tetragonal CuO (cupric oxide) (No. 131), (101)-oriented surface, 10.1 Å film; vdW-DF2; electronic DOS in a window of about ±0.2 eV centered on the Fermi energy 0.582 states/eV per atom